Calculated properties

Fr2Rb2CuAg3Te4 (Cm)
functional: r2SCAN+rVV10
volume: 35 A^3/atom

MgCdPb2P4 (I-4)
functional: PET-MAD-S 1.6 (machine-learned potential)
volume: 27 A^3/atom